WMoP₃As [Cm, #8], neutral arsenic antisite on the molybdenum site (As_Mo), 36-atom cell, μ_i = μ_i(pure element) by PBEsol -> energy of formation 3.67 eV
Ga₃BAs₄ [P4̄3m, #215], arsenic-site sulfur (S_As), substitution level 1/16 by PBE (remark: doubtful) -> energy of substitution 0.28 eV
Li₂GeSe₃ [Cc, #9] by PBEsol -> hole effective mass (harmonic mean over directions) 0.528 m0
HfTi₃O₈ [P2/m, #10], titanium-site vanadium (site 1 of 2), substitution level 1/6 by PBE (remark: doubtful) -> total spin magnetic moment of the cell 1 Bohr magnetons